{"compound": "monoclinic Co2Ge3O8", "space_group": "#12", "system": "(100)-oriented surface, 14.3 Å slab", "method": "HSE12s", "calculated band gap [eV]": 4.3}
{"compound": "TiNbWN3", "space_group": "P-6", "system": "neutral W vacancy, 36-atom cell", "method": "hybrid DFT (HSE06)", "remark": "doubtful: the average over energy may be far from the value at the Fermi level itself, and can even change the other way", "density of states within about 0.4 eV of the Fermi level [states/eV per atom]": 0.111}
{"compound": "Hf3Cu6Ga5", "space_group": "C2/m", "system": "neutral Ga vacancy (8-fold site), 28-atom cell", "method": "DFT (r2SCAN)", "density of states within about 0.4 eV of the Fermi level [states/eV per atom]": 0.400}
{"compound": "rhombohedral Hf2GaN", "space_group": "#160", "system": "(11-20)-oriented surface, 6.3 Å slab", "method": "DFT (r2SCAN)", "surface energy [J/m²]": 2.0}
{"compound": "monoclinic In2Ga4Te3S3", "space_group": "#8", "method": "vdW-DF-cx", "calculated band gap [eV]": 1.2}
{"compound": "triclinic LiHFeAsO5", "space_group": "#2", "system": "cadmium atom occupying a lithium lattice site, substitution level 1/4", "method": "hybrid DFT (HSE06)", "remark": "not the ground state", "calculated widest gap near the Fermi level [eV]": 2.323, "calculated gap between filled and empty levels [eV]": 0.304, "net spin moment of the cell [μB]": 19, "largest spin moment on one atom [μB]": 4.213}
{"compound": "Rh2Ni3", "system": "(001) surface slab, film thickness ~13 Å, {110}-oriented with respect to the parent cubic axes, Pt in place of the outermost Ni", "method": "vdW-DF-cx", "calculated band gap [eV]": 0.0}
{"compound": "tetragonal AgCuAl3", "space_group": "#107", "system": "neutral copper monovacancy, relative to the pure elements, supercell of 45 atoms", "method": "MACE-MPA-0 (machine-learned potential)", "formation energy [eV]": 0.5}